Simulation summary

Compound & System & Theory & Remark & Core-level F 1s binding energy (from the vacuum level of the adsorbate-free surface, calibrated to one measured line) [eV] \\
\hline
Si0.5Ge0.5(100) with Si–OH and Ge–H on every dimer, alternating sides along the dimer row & F atom (in F6Mo; bonded to Mo, and to Si of the surface) of reacted MoF6 (split into F5Mo (on Ge) and F (on Si)), adsorbate coverage of 0.82 per nm² & r2SCAN ΔSCF on r2SCAN+rVV10 geometries & its lab check passed, but had no case like this; one random arrangement of the alloy; other products may be lower & 690.56 \\